Crystal  Space group  System  Method  Remark  Result
kesterite Cu2ZnSnSe4  I-4  +4.5% shear strain between [110] and [001]  r2SCAN  -  average nearest-neighbor distance 2.435 Å; smallest first-neighbour distance of copper 2.405 Å; maximum first-shell bond length around copper 2.423 Å
KRb3Sr4Bi4  I4mm  +3.6% biaxial strain in the (001) plane, other dimensions held  HSE06  -  theoretical energy band gap 0.96 eV
Pt2Ag  P-3m1  -  AM05  -  ρ0λ within the basal plane 5.247 10⁻¹⁶ Ω m²; ρ0 × λ (∥ c) 8.976 10⁻¹⁶ Ω m²
Y2SiGeO7  P21/m  -  LDA  doubtful: it includes the strain energy of another functional's geometry  ΔE_mix vs. P21/m Y2Si2O7 and P21/m Y2Ge2O7 -0.162 meV per atom